r2SCAN predicts that an O atom (bonded to 3 Ga; 3.97 Å from the defect) at an O vacancy holding one H (charge +1; as H on metal; the missing O was bonded to 4 Ga; nearest metals Ga at 1.8 Å, Ga at 2.1 Å, Ga at 2.2 Å, Ga at 2.3 Å and Ga at 3.4 Å) in amorphous Ga2O3 (remark: such values missed their lab check; a learned potential made the glass) has a C_Q(¹⁷O) of 5.39 MHz and a quadrupole asymmetry parameter η of 0.48.